DFT results

We ran r2SCAN+rVV10 on MoCl5 adsorbed on a full inhibitor layer of CF3C2H4SH (bound by CF3C2H4SH → C3H4SF3* + ½ H2; 6.1 per nm²), less one molecule per cell, on bare W(110) (1.48 nm² cell) (remark: it binds more strongly between the inhibitors; the reference layer relaxed to a lower form) and found that its minimum interatomic distance between Cl of the adsorbed molecule and F of the inhibitor layer is 3.12 angstrom, its vertical distance of the precursor's Mo above the undisturbed layer's highest heavy atom is 2.2 angstrom and its total Bader charge of the adsorbed molecule is -0.22 e.